Calculations on the fluorine-boron pair (F_{i}–B_{C}) in 4H-carborundum (4H polytype, charge -1, spin 1/2, on the quasi-cubic site of C, about Cs symmetry, nucleus: F with 3 Si at 1.88 to 1.93 Å and 1 B at 2.14 Å, part of the defect, 2.14 Å from the atom with the most spin) with HSE06 (remark: this charge is never the stable one; in a test radical the isotropic part was over 25% off the all-electron value) yield an isotropic ¹⁹F hyperfine coupling constant of 407 MHz and an anisotropic hf coupling A_aniso of ¹⁹F (A∥ = A_iso + 2A_aniso) of 208 MHz.

Calculations on the indium-fluorine pair (InHf–FO) in monoclinic hafnium dioxide (charge -1, spin 1/2, on the O site with 3 Hf at a mean 2.08 Å, about C1 symmetry, nucleus: F with 2 Hf at 2.09 to 2.18 Å, 1 In at 2.28 Å and 1 O at 2.37 Å, part of the defect, 2.28 Å from the atom with the most spin) with HSE06 (remark: this charge is never the stable one; in a test radical the isotropic part was over 25% off the all-electron value) yield an isotropic ¹⁹F hyperfine coupling constant of 685 MHz and an anisotropic hf coupling A_aniso of ¹⁹F (A∥ = A_iso + 2A_aniso) of 41.0 MHz.

With DD-PBE0 on HSE06 geometries, we obtain for the lanthanum-fluorine pair (LaAl–FO) in corundum (aluminium oxide) (charge 0, spin 1/2, about C1 symmetry, nucleus: F with 1 Al at 1.75 Å and 1 La at 2.22 Å, part of the defect, 2.72 Å from the atom with the most spin) (remark: this charge is never the stable one) an isotropic ¹⁹F hyperfine coupling constant of 604 MHz, an anisotropic hf coupling A_aniso of ¹⁹F (A∥ = A_iso + 2A_aniso) of 109 MHz and a net unpaired spin inside the atomic Voronoi polyhedron of 0.127 electrons.

Calculations on the fluorine-aluminum pair (FO–AlTi) in rutile titanium(IV) oxide in P4_2/mnm (charge +1, spin 1/2, about C1 symmetry, nucleus: F with 1 Al at 1.92 Å and 2 Ti at 2.16 to 2.21 Å, part of the defect, 2.78 Å from the atom with the most spin) with r2SCAN on HSE06 geometries (remark: in a test radical the isotropic part was over 25% off the all-electron value) yield an isotropic ¹⁹F hyperfine coupling constant of -8.94 MHz and an anisotropic hf coupling A_aniso of ¹⁹F (A∥ = A_iso + 2A_aniso) of 0.81 MHz.

Calculations on the lithium-fluorine pair (LiGa–FO) in β-gallia (charge 0, spin 1/2, on the Ga site with 4 O at a mean 1.84 Å and the O site with 3 Ga at a mean 1.91 Å, about C1 symmetry, nucleus: F with 1 Li at 1.93 Å and 2 Ga at 2.02 to 2.03 Å, part of the defect, 3.01 Å from the atom with the most spin) with PBEsol on HSE06 geometries (remark: in a test radical the isotropic part was over 25% off the all-electron value) yield an isotropic ¹⁹F hyperfine coupling constant of -2.59 MHz and an anisotropic hf coupling A_aniso of ¹⁹F (A∥ = A_iso + 2A_aniso) of 3.98 MHz.

Calculations on the hafnium-fluorine pair (HfLa–FO) in A-type lanthanum(III) oxide (charge -1, spin 1/2, on the O site with 6 La at a mean 2.73 Å, about C1 symmetry, nucleus: F with 5 La at 2.59 to 2.95 Å and 2 O at 2.92 to 2.97 Å, part of the defect, 2.76 Å from the atom with the most spin) with r2SCAN on HSE06 geometries (remark: the cell is far too small for this state; in a test radical the isotropic part was over 25% off the all-electron value) yield an isotropic ¹⁹F hyperfine coupling constant of 8.19 MHz and an anisotropic hf coupling A_aniso of ¹⁹F (A∥ = A_iso + 2A_aniso) of 0.76 MHz.

Calculations on the fluorine-chlorine pair (FO–ClO) in monoclinic zirconium oxide in P2_1/c (charge -1, spin 1/2, on the O site with 3 Zr at a mean 2.09 Å and the O site with 3 Zr at a mean 2.09 Å, about C1 symmetry, nucleus: F with 3 Zr at 2.16 to 2.35 Å, part of the defect, 4.63 Å from the atom with the most spin) with HSE06 (remark: this charge is never the stable one; in a test radical the isotropic part was over 25% off the all-electron value) yield an isotropic ¹⁹F hyperfine coupling constant of 3.62 MHz and an anisotropic hf coupling A_aniso of ¹⁹F (A∥ = A_iso + 2A_aniso) of 1.47 MHz.

With HSE06, we obtain for the fluorine-arsenic pair (FN–AsN) in wurtzite gallium mononitride in P6_3mc (charge +1, spin 1/2, about C1 symmetry, nucleus: F with 3 Ga at 1.99 to 2.29 Å, part of the defect, 2.54 Å from the atom with the most spin) (remark: this charge is never the stable one; in a test radical the isotropic part was over 25% off the all-electron value) an isotropic ¹⁹F hyperfine coupling constant of 968 MHz and an anisotropic hf coupling A_aniso of ¹⁹F (A∥ = A_iso + 2A_aniso) of 100 MHz.

Calculations on the fluorine-fluorine pair (FO–FO) in MgO (magnesium monoxide) in Fm-3m (charge +1, spin 1/2, about D2h symmetry, nucleus: F with 4 Mg at 2.03 to 2.19 Å, part of the defect, 2.4 Å from the atom with the most spin, mean of 2 alike) with DD-PBE0 on HSE06 geometries (remark: this charge is never the stable one) yield an isotropic ¹⁹F hyperfine coupling constant of 1681 MHz, an anisotropic hf coupling A_aniso of ¹⁹F (A∥ = A_iso + 2A_aniso) of 55.2 MHz and a net unpaired spin inside the atomic Voronoi polyhedron of 0.105 electrons.